Simulation summary

ZnFePO5 (P-1) was studied in PBEsol, where its maximum spin magnetic moment on a single atom equals 3.513 Bohr magnetons.

The (110) facet of SrFeO2Cl (C2/m) (film thickness 10.8 Å) was studied in PBEsol (remark: not the ground state), where its maximum spin magnetic moment on a single atom equals 3.561 Bohr magnetons.

Within LDA, a neutral N monovacancy (VN) in C3N (Cmmm) (32-atom supercell) (remark: doubtful: differences from other cells or methods may come from unequal k-meshes, smearings or other settings) is found to have a maximum spin magnetic moment on a single atom of 2.959 Bohr magnetons.

Within PBEsol, the (001) surface of Cs2PuO2Cl4 (C2/m) (17.7 Å film) is found to have a maximum spin magnetic moment on a single atom of 1.641 Bohr magnetons.